C dangling-bond center (C occupying an outermost-layer Si site, three back bonds to C) near the interface in model 4 of SiO2 on the (0001) and (000-1) faces of 4H-SiC, 0.9 Å into the 4H-SiC from interface 1, the Si face, (0001), of 4H-SiC against SiO2, total charge 0, reaction: C• + H2O → C-OH + H / r2SCAN+rVV10 (remark: one path at one site in one model; not checked against measurements) / barrier for the forward reaction 2.23 eV / reverse energy barrier 0.71 eV / ΔE = E_final − E_initial 1.52 eV